{"compound": "Li2PtF6", "space_group": "P42/mnm", "system": "+3% biaxial strain in the (001) plane, other dimensions held", "method": "mBJ", "calculated minimum direct band gap [eV]": 3.953}
{"compound": "Ag2Mg2CS", "space_group": "P4mm, tetragonal", "system": "in the Na2Mg2CS lattice", "method": "DFT-PBEsol", "calculated minimum direct band gap [eV]": 0.410}
{"compound": "NaLaZr2O6 (sodium lanthanum zirconium oxide)", "space_group": "Amm2, orthorhombic", "method": "PBE0@PBE", "calculated minimum direct band gap [eV]": 6.410}
{"compound": "Na2Pb2Cl3I3", "space_group": "P-4m2", "system": "at 2 GPa", "method": "PBE0@PBE", "calculated minimum direct band gap [eV]": 3.438}